DFT results

CoCuO4 (space group Cmmm) / PBEsol / a-axis lattice constant 6.042 angstrom / b lattice parameter 6.194 angstrom / lattice parameter c 2.904 angstrom / volumetric mass density 5.699 g/cm³ / average nearest-neighbor distance 1.831 angstrom / closest atom–atom distance 1.792 angstrom
Hf3Nb5N8 (space group Pmm2), As at the N position (As_{N}) (site 2 of 4), 1 out of 16 / PBEsol / a-axis lattice constant 3.057 angstrom / b lattice parameter 11.10 angstrom / lattice parameter c 5.302 angstrom / average bond length at the dopant site (6 nearest neighbors) 2.406 angstrom / per-atom volume change ΔV/V0 4.214 %
ordered In0.25Sc0.75N (space group Pmm2), Mg at the Sc position (Mg_{Sc}) (site 3 of 3), biaxially strained by +2% in the (001) plane ({10-10} in parent hexagonal indices), 1 out of 12 replaced / PBE / a-axis lattice constant 3.819 angstrom / b lattice parameter 4.669 angstrom / lattice parameter c 6.333 angstrom / average bond length at the dopant site (5 nearest neighbors) 2.239 angstrom / per-atom volume change ΔV/V0 -0.280 %
WGe2 (space group I4/mmm), Mn at the W position (Mn_{W}), 1 out of 9 / PBEsol / a-axis lattice constant 3.296 angstrom / lattice parameter c 8.178 angstrom / average bond length at the dopant site (10 nearest neighbors) 2.676 angstrom / per-atom volume change ΔV/V0 -0.874 %
PtS2 (space group P-3m1) / PBE+D3(BJ) / a-axis lattice constant 3.579 angstrom / lattice parameter c 4.674 angstrom / volumetric mass density 8.302 g/cm³ / average nearest-neighbor distance 2.392 angstrom / average interlayer distance d 4.674 angstrom; vs experiment: a = 3.543, c = 5.039 Å (Cd(OH)2 type, 293 K, X-ray powder diffraction), density = 7.85 g/cm³ (300 K)
MgZnSe2 (space group R-3m), Ga substituting for Zn, 1 in 7 / r²SCAN / a-axis lattice constant 3.823 angstrom / lattice parameter c 18.75 angstrom / average bond length at the dopant site (6 nearest neighbors) 2.685 angstrom / per-atom volume change ΔV/V0 0.720 %
InGaAl2N4 (space group Cm), Mg at the Al position (Mg_{Al}) (site 1 of 2), 12.5% Mg substitution / PBE / a-axis lattice constant 12.06 angstrom / b lattice parameter 3.262 angstrom / lattice parameter c 5.667 angstrom / average bond length at the dopant site (4 nearest neighbors) 2.071 angstrom / per-atom volume change ΔV/V0 1.346 %
MnS2 (space group P-1) / PBE+D3(BJ) / a-axis lattice constant 6.035 angstrom / b lattice parameter 6.069 angstrom / lattice parameter c 6.144 angstrom / volumetric mass density 4.237 g/cm³ / average nearest-neighbor distance 2.212 angstrom / average interlayer distance d 5.759 angstrom; vs experiment: MnS2 (hauerite, Pa-3): density = 3.481 g/cm³ (301 K, X-ray cell volume)
LuGaO3 (space group P63cm), Ti at the Lu position (Ti_{Lu}) (site 1 of 2), 1 out of 6 / r²SCAN / a-axis lattice constant 5.874 angstrom / lattice parameter c 11.61 angstrom / average bond length at the dopant site (7 nearest neighbors) 2.169 angstrom / per-atom volume change ΔV/V0 -2.069 %
Li2TaNbO6 (space group R3), Mn substituting for Li (site 1 of 2), 1 in 8 / r²SCAN / a-axis lattice constant 5.173 angstrom / lattice parameter c 13.87 angstrom / average bond length at the dopant site (6 nearest neighbors) 2.187 angstrom / per-atom volume change ΔV/V0 1.734 %
kalsilite (KAlSiO4) (space group P63) / r²SCAN / a-axis lattice constant 5.151 angstrom / lattice parameter c 8.780 angstrom; vs experiment: a = 5.16, c = 8.703 Å (kalsilite, hexagonal)
zinc-blende GaN (space group F-43m), Si substituting for N, 1 in 16 / PBE / a-axis lattice constant 4.622 angstrom / average bond length at the dopant site (4 nearest neighbors) 2.267 angstrom / per-atom volume change ΔV/V0 4.891 %
Zr4C3N (space group R-3m), O at the N position (O_{N}), 1 out of 4 / PBEsol / a-axis lattice constant 3.291 angstrom / lattice parameter c 32.12 angstrom / average bond length at the dopant site (6 nearest neighbors) 2.375 angstrom / per-atom volume change ΔV/V0 0.100 %
AuAg (space group R-3m) / PBE / a-axis lattice constant 2.921 angstrom / lattice parameter c 14.47 angstrom / volumetric mass density 14.20 g/cm³ / average nearest-neighbor distance 2.921 angstrom / closest atom–atom distance 2.921 angstrom
Cd2Hg2S3Se (space group R3m) / PBE / a-axis lattice constant 4.264 angstrom / lattice parameter c 41.70 angstrom
BiSbSeTe2, two-dimensional (2D) nanosheet / PBE / a-axis lattice constant 4.281 angstrom / b lattice parameter 7.428 angstrom / average nearest-neighbor distance 3.023 angstrom / geometric thickness (center to center of the outermost atoms) 7.231 angstrom / average distance from Bi to its 6 nearest neighbors 3.080 angstrom